Crystal & Symmetry & Case & Theory & Computed lowest direct band-gap energy E_dir [eV] \\
\hline
orthorhombic strontium platinum hydride (Sr2PtH6) & Cmce, orthorhombic & (110) facet, 10.2 Å film & N12-SX & 2.849 \\
CaSb2F12 & C2 & - & HSE06+D3(BJ) & 7.345 \\